Task: estimate the HSE result for a neutral oxygen monovacancy (next to 1 Al, 2 Ga and 1 Mg) in orthorhombic MgZnGa2Al2O8 in Imm2, #44 (28-atom simulation cell).
Answer: theoretical widest band gap in the vicinity of the Fermi level 3.074 eV and theoretical HOMO-LUMO gap 3.074 eV